First-principles data

When FeN6Ti5(010) surface (#12) (4.5 Å thick film) is calculated with HSE06 hybrid DFT (remark: not the ground state), the electronic density of states near the Fermi level (within about 0.2 eV) is 0.255 states/eV per atom, the spin polarization near EF is 33.13 % and the largest local magnetic moment (spin contribution) is 3.349 Bohr magnetons.

When the (11-20) surface of Sc2BiTe (R-3m) (4.2 Å film) is calculated with BEEF-vdW, the electronic density of states near the Fermi level (within about 0.2 eV) is 1.054 states/eV per atom.